Calculated properties

YZn2Ga in Cmcm, start: PBEsol
functional: G0W0@PBEsol
excited-electron lifetime at 2 eV from one-shot GW on top of PBEsol: 8.2 fs
electron inelastic mean free path at 2 eV (G0W0 on top of PBEsol): 4.3 nm
PBEsol+G0W0 quasiparticle lifetime of holes 2 eV below the Fermi level: 3.6 fs
PBEsol+G₀W₀ inelastic mean free path (IMFP) of 2 eV holes: 2.1 nm
electron inelastic mean free path at 5 eV (G0W0 on top of PBEsol): 0.9 nm

Zn2AuAg in I-4m2, start: PBEsol
functional: G0W0@PBEsol
excited-electron lifetime at 2 eV from one-shot GW on top of PBEsol: 20.8 fs
electron inelastic mean free path at 2 eV (G0W0 on top of PBEsol): 24.8 nm
PBEsol+G0W0 quasiparticle lifetime of holes 2 eV below the Fermi level: 14.4 fs
PBEsol+G₀W₀ inelastic mean free path (IMFP) of 2 eV holes: 15.1 nm
electron inelastic mean free path at 5 eV (G0W0 on top of PBEsol): 5.2 nm

Ni3Fe3Mn2 in P4/mmm
functional: G0W0@PBEsol
excited-electron lifetime at 2 eV from one-shot GW on top of PBEsol: 3.1 fs
electron inelastic mean free path at 2 eV (G0W0 on top of PBEsol): 0.9 nm
electron inelastic mean free path at 5 eV (G0W0 on top of PBEsol): 1.0 nm
PBEsol+G0W0 quasiparticle lifetime of holes 2 eV below the Fermi level: 3.0 fs
PBEsol+G₀W₀ inelastic mean free path (IMFP) of 2 eV holes: 0.4 nm
IMFP of majority-spin electrons relative to minority-spin electrons at 2 eV (single-shot GW, PBEsol orbitals): 29.7

PdFe2 in I4/mmm
functional: G0W0@PBEsol
excited-electron lifetime at 2 eV from one-shot GW on top of PBEsol: 1.8 fs
electron inelastic mean free path at 2 eV (G0W0 on top of PBEsol): 0.7 nm
electron inelastic mean free path at 5 eV (G0W0 on top of PBEsol): 1.2 nm
PBEsol+G0W0 quasiparticle lifetime of holes 2 eV below the Fermi level: 2.9 fs
PBEsol+G₀W₀ inelastic mean free path (IMFP) of 2 eV holes: 0.6 nm
IMFP of majority-spin electrons relative to minority-spin electrons at 2 eV (single-shot GW, PBEsol orbitals): 29.0

MnAgSe2 in P3m1
functional: G0W0@PBEsol
excited-electron lifetime at 2 eV from one-shot GW on top of PBEsol: 2.2 fs
electron inelastic mean free path at 2 eV (G0W0 on top of PBEsol): 0.6 nm
electron inelastic mean free path at 5 eV (G0W0 on top of PBEsol): 1.4 nm
PBEsol+G0W0 quasiparticle lifetime of holes 2 eV below the Fermi level: 4.1 fs
PBEsol+G₀W₀ inelastic mean free path (IMFP) of 2 eV holes: 1.1 nm
IMFP of majority-spin electrons relative to minority-spin electrons at 2 eV (single-shot GW, PBEsol orbitals): 18.8

Rh2Co in Cm
functional: G0W0@PBEsol
excited-electron lifetime at 2 eV from one-shot GW on top of PBEsol: 3.2 fs
electron inelastic mean free path at 2 eV (G0W0 on top of PBEsol): 3.1 nm
electron inelastic mean free path at 5 eV (G0W0 on top of PBEsol): 1.5 nm
PBEsol+G0W0 quasiparticle lifetime of holes 2 eV below the Fermi level: 2.5 fs
PBEsol+G₀W₀ inelastic mean free path (IMFP) of 2 eV holes: 0.6 nm
IMFP of majority-spin electrons relative to minority-spin electrons at 2 eV (single-shot GW, PBEsol orbitals): 2.5

NaMnTe2 in R-3m
functional: G0W0@PBEsol
excited-electron lifetime at 2 eV from one-shot GW on top of PBEsol: 2.1 fs
electron inelastic mean free path at 2 eV (G0W0 on top of PBEsol): 0.5 nm
electron inelastic mean free path at 5 eV (G0W0 on top of PBEsol): 1.1 nm
PBEsol+G0W0 quasiparticle lifetime of holes 2 eV below the Fermi level: 2.9 fs
PBEsol+G₀W₀ inelastic mean free path (IMFP) of 2 eV holes: 0.9 nm
IMFP of majority-spin electrons relative to minority-spin electrons at 2 eV (single-shot GW, PBEsol orbitals): 19.4

NiCo2Mn3 in P-3m1
functional: G0W0@PBEsol
excited-electron lifetime at 2 eV from one-shot GW on top of PBEsol: 3.7 fs
electron inelastic mean free path at 2 eV (G0W0 on top of PBEsol): 1.3 nm
electron inelastic mean free path at 5 eV (G0W0 on top of PBEsol): 1.0 nm
PBEsol+G0W0 quasiparticle lifetime of holes 2 eV below the Fermi level: 3.7 fs
PBEsol+G₀W₀ inelastic mean free path (IMFP) of 2 eV holes: 0.7 nm
IMFP of majority-spin electrons relative to minority-spin electrons at 2 eV (single-shot GW, PBEsol orbitals): 12.6

RhCoFe2 in Fm-3m
functional: G0W0@PBEsol
excited-electron lifetime at 2 eV from one-shot GW on top of PBEsol: 2.0 fs
electron inelastic mean free path at 2 eV (G0W0 on top of PBEsol): 1.6 nm
electron inelastic mean free path at 5 eV (G0W0 on top of PBEsol): 1.1 nm
PBEsol+G0W0 quasiparticle lifetime of holes 2 eV below the Fermi level: 4.9 fs
PBEsol+G₀W₀ inelastic mean free path (IMFP) of 2 eV holes: 0.9 nm
IMFP of majority-spin electrons relative to minority-spin electrons at 2 eV (single-shot GW, PBEsol orbitals): 18.1

PtFe3 in Pm-3n
functional: G0W0@PBEsol
excited-electron lifetime at 2 eV from one-shot GW on top of PBEsol: 2.7 fs
electron inelastic mean free path at 2 eV (G0W0 on top of PBEsol): 0.8 nm
electron inelastic mean free path at 5 eV (G0W0 on top of PBEsol): 0.5 nm
PBEsol+G0W0 quasiparticle lifetime of holes 2 eV below the Fermi level: 3.5 fs
PBEsol+G₀W₀ inelastic mean free path (IMFP) of 2 eV holes: 0.5 nm
IMFP of majority-spin electrons relative to minority-spin electrons at 2 eV (single-shot GW, PBEsol orbitals): 18.8

RhCoFe4 in P3m1
functional: G0W0@PBEsol
excited-electron lifetime at 2 eV from one-shot GW on top of PBEsol: 3.4 fs
electron inelastic mean free path at 2 eV (G0W0 on top of PBEsol): 1.2 nm
electron inelastic mean free path at 5 eV (G0W0 on top of PBEsol): 1.1 nm
PBEsol+G0W0 quasiparticle lifetime of holes 2 eV below the Fermi level: 4.7 fs
PBEsol+G₀W₀ inelastic mean free path (IMFP) of 2 eV holes: 0.7 nm
IMFP of majority-spin electrons relative to minority-spin electrons at 2 eV (single-shot GW, PBEsol orbitals): 25.5

Fe2CoNi in P2/m
functional: G0W0@PBEsol
excited-electron lifetime at 2 eV from one-shot GW on top of PBEsol: 2.5 fs
electron inelastic mean free path at 2 eV (G0W0 on top of PBEsol): 1.6 nm
electron inelastic mean free path at 5 eV (G0W0 on top of PBEsol): 1.0 nm
PBEsol+G0W0 quasiparticle lifetime of holes 2 eV below the Fermi level: 3.8 fs
PBEsol+G₀W₀ inelastic mean free path (IMFP) of 2 eV holes: 0.5 nm
IMFP of majority-spin electrons relative to minority-spin electrons at 2 eV (single-shot GW, PBEsol orbitals): 19.1

GaCo8Fe4Mn3 in Pm-3m
functional: G0W0@PBEsol
excited-electron lifetime at 2 eV from one-shot GW on top of PBEsol: 4.3 fs
electron inelastic mean free path at 2 eV (G0W0 on top of PBEsol): 1.2 nm
electron inelastic mean free path at 5 eV (G0W0 on top of PBEsol): 1.1 nm
PBEsol+G0W0 quasiparticle lifetime of holes 2 eV below the Fermi level: 4.4 fs
PBEsol+G₀W₀ inelastic mean free path (IMFP) of 2 eV holes: 0.6 nm
IMFP of majority-spin electrons relative to minority-spin electrons at 2 eV (single-shot GW, PBEsol orbitals): 19.4

AlCuSi in P63/mmc, start: PBEsol
functional: G0W0@PBEsol
excited-electron lifetime at 2 eV from one-shot GW on top of PBEsol: 9.2 fs
electron inelastic mean free path at 2 eV (G0W0 on top of PBEsol): 10.0 nm
PBEsol+G0W0 quasiparticle lifetime of holes 2 eV below the Fermi level: 11.7 fs
PBEsol+G₀W₀ inelastic mean free path (IMFP) of 2 eV holes: 9.6 nm
electron inelastic mean free path at 5 eV (G0W0 on top of PBEsol): 2.9 nm

Pt2Ag4Zn in I4/mmm, start: PBEsol
functional: G0W0@PBEsol
excited-electron lifetime at 2 eV from one-shot GW on top of PBEsol: 11.2 fs
electron inelastic mean free path at 2 eV (G0W0 on top of PBEsol): 13.0 nm
PBEsol+G0W0 quasiparticle lifetime of holes 2 eV below the Fermi level: 6.0 fs
PBEsol+G₀W₀ inelastic mean free path (IMFP) of 2 eV holes: 1.7 nm
electron inelastic mean free path at 5 eV (G0W0 on top of PBEsol): 3.1 nm

PoTe in Fm-3m, start: PBEsol
functional: G0W0@PBEsol
excited-electron lifetime at 2 eV from one-shot GW on top of PBEsol: 5.1 fs
electron inelastic mean free path at 2 eV (G0W0 on top of PBEsol): 5.6 nm
PBEsol+G0W0 quasiparticle lifetime of holes 2 eV below the Fermi level: 5.8 fs
PBEsol+G₀W₀ inelastic mean free path (IMFP) of 2 eV holes: 6.2 nm
electron inelastic mean free path at 5 eV (G0W0 on top of PBEsol): 5.2 nm

Sc3Se2S2 in C2/m, start: PBEsol
functional: G0W0@PBEsol
excited-electron lifetime at 2 eV from one-shot GW on top of PBEsol: 1.9 fs
electron inelastic mean free path at 2 eV (G0W0 on top of PBEsol): 0.3 nm
PBEsol+G0W0 quasiparticle lifetime of holes 2 eV below the Fermi level: 17.9 fs
PBEsol+G₀W₀ inelastic mean free path (IMFP) of 2 eV holes: 5.6 nm
electron inelastic mean free path at 5 eV (G0W0 on top of PBEsol): 0.9 nm

MnCo3 in P63/mmc
functional: G0W0@PBEsol
excited-electron lifetime at 2 eV from one-shot GW on top of PBEsol: 2.5 fs
electron inelastic mean free path at 2 eV (G0W0 on top of PBEsol): 0.7 nm
electron inelastic mean free path at 5 eV (G0W0 on top of PBEsol): 1.0 nm
PBEsol+G0W0 quasiparticle lifetime of holes 2 eV below the Fermi level: 1.8 fs
PBEsol+G₀W₀ inelastic mean free path (IMFP) of 2 eV holes: 0.3 nm
IMFP of majority-spin electrons relative to minority-spin electrons at 2 eV (single-shot GW, PBEsol orbitals): 19.2

NiCoFe4 in P-3m1, start: PBEsol
functional: G0W0@PBEsol
excited-electron lifetime at 2 eV from one-shot GW on top of PBEsol: 3.1 fs
electron inelastic mean free path at 2 eV (G0W0 on top of PBEsol): 0.9 nm
PBEsol+G0W0 quasiparticle lifetime of holes 2 eV below the Fermi level: 3.6 fs
PBEsol+G₀W₀ inelastic mean free path (IMFP) of 2 eV holes: 0.5 nm
electron inelastic mean free path at 5 eV (G0W0 on top of PBEsol): 1.1 nm
IMFP of majority-spin electrons relative to minority-spin electrons at 2 eV (single-shot GW, PBEsol orbitals): 33.9

inverse Heusler GaCoFe2
functional: G0W0@PBEsol
excited-electron lifetime at 2 eV from one-shot GW on top of PBEsol: 3.4 fs
electron inelastic mean free path at 2 eV (G0W0 on top of PBEsol): 2.1 nm
electron inelastic mean free path at 5 eV (G0W0 on top of PBEsol): 1.1 nm
PBEsol+G0W0 quasiparticle lifetime of holes 2 eV below the Fermi level: 2.4 fs
PBEsol+G₀W₀ inelastic mean free path (IMFP) of 2 eV holes: 0.4 nm
IMFP of majority-spin electrons relative to minority-spin electrons at 2 eV (single-shot GW, PBEsol orbitals): 6.2

AlB2 (aluminium diboride) in P6/mmm, start: PBEsol
functional: G0W0@PBEsol
excited-electron lifetime at 2 eV from one-shot GW on top of PBEsol: 18.2 fs
electron inelastic mean free path at 2 eV (G0W0 on top of PBEsol): 23.0 nm
PBEsol+G0W0 quasiparticle lifetime of holes 2 eV below the Fermi level: 22.9 fs
PBEsol+G₀W₀ inelastic mean free path (IMFP) of 2 eV holes: 25.1 nm
electron inelastic mean free path at 5 eV (G0W0 on top of PBEsol): 4.2 nm

TaF3 in Pm-3m, start: PBEsol
functional: G0W0@PBEsol
excited-electron lifetime at 2 eV from one-shot GW on top of PBEsol: 1.4 fs
electron inelastic mean free path at 2 eV (G0W0 on top of PBEsol): 0.6 nm
electron inelastic mean free path at 5 eV (G0W0 on top of PBEsol): 0.2 nm

Ga2Fe3 in R-3m
functional: G0W0@PBEsol
excited-electron lifetime at 2 eV from one-shot GW on top of PBEsol: 3.4 fs
electron inelastic mean free path at 2 eV (G0W0 on top of PBEsol): 1.3 nm
electron inelastic mean free path at 5 eV (G0W0 on top of PBEsol): 1.0 nm
PBEsol+G0W0 quasiparticle lifetime of holes 2 eV below the Fermi level: 2.7 fs
PBEsol+G₀W₀ inelastic mean free path (IMFP) of 2 eV holes: 0.3 nm
IMFP of majority-spin electrons relative to minority-spin electrons at 2 eV (single-shot GW, PBEsol orbitals): 7.4

Hf3LiN4 in Pm-3m, start: PBEsol
functional: G0W0@PBEsol
excited-electron lifetime at 2 eV from one-shot GW on top of PBEsol: 7.5 fs
electron inelastic mean free path at 2 eV (G0W0 on top of PBEsol): 7.6 nm
PBEsol+G0W0 quasiparticle lifetime of holes 2 eV below the Fermi level: 11.0 fs
PBEsol+G₀W₀ inelastic mean free path (IMFP) of 2 eV holes: 4.5 nm
electron inelastic mean free path at 5 eV (G0W0 on top of PBEsol): 1.5 nm